Computed values

Crystal	Symmetry	Case	Method	Remark	Formation enthalpy [eV]
tetragonal Ba2Rh	P4_2/mnm	neutral barium self-interstitial, 24-atom supercell, Ba-rich conditions	DFT (PBEsol)	-	0.25
hexagonal SrAuBi	P6_3/mmc	neutral vacancy on the strontium sublattice, relative to the pure elements, supercell of 24 atoms	DFT (PBEsol)	-	3.27
tetragonal YCoAl5	P4/mmm	neutral vacancy on the yttrium sublattice, relative to the pure elements, supercell of 28 atoms	AM05	doubtful: it includes the strain energy of another functional's geometry	3.22
rhombohedral ordered Y3Sc0.5Ga0.5N4	R-3m	neutral yttrium self-interstitial, relative to the pure elements, supercell of 48 atoms	DFT (r2SCAN)	-	6.49
cubic MgYNiCu	F-43m	neutral vacancy on the copper sublattice, relative to the pure elements, supercell of 32 atoms	hybrid DFT (HSE06)	doubtful: it includes the strain energy of another functional's geometry	0.18
rhombohedral KNa2Ag3P2	R-3m	neutral vacancy on the sodium sublattice, relative to the pure elements, supercell of 32 atoms	optB86b-vdW	doubtful: it includes the strain energy of another functional's geometry	1.81
orthorhombic ordered InP0.25As0.75	Pmn2_1	neutral arsenic on the phosphorus site, relative to the pure elements, supercell of 32 atoms	DFT (PBEsol)	-	0.02
V6MnCo	P4/mmm	neutral H interstitial, 32-atom cell, from the pure elements	DFT (PBEsol)	-	0.05
orthorhombic ordered Ga0.75Al0.25P0.75Sb0.25	Amm2	neutral gallium on the aluminum site, relative to the pure elements, supercell of 32 atoms	r2SCAN+D4	-	0.18
trigonal CsRbPtC2	P3m1	neutral carbon self-interstitial, relative to the pure elements, supercell of 30 atoms	DFT (PBEsol)	doubtful	2.77
rhombohedral CdCrF6	R-3	neutral chromium on the cadmium site, relative to the pure elements, supercell of 32 atoms	r2SCAN+rVV10	-	-3.11
orthorhombic sodium tantalate	Cmcm	neutral vacancy on the oxygen sublattice (site 3 of 3), relative to the pure elements, supercell of 40 atoms	WC	doubtful: it includes the strain energy of another functional's geometry	6.44